1. a-InGaZnO<sub>4</sub> (low density, 4.75 g/cc), In atom (bonded to 5 O at 2.07 to 2.24 Å), pristine, quenched model 7: r2SCAN with semicore states (remark: such values missed their lab check, which had only other elements; a learned potential made the glass) ¹¹⁵In quadrupolar coupling constant C_Q -115 MHz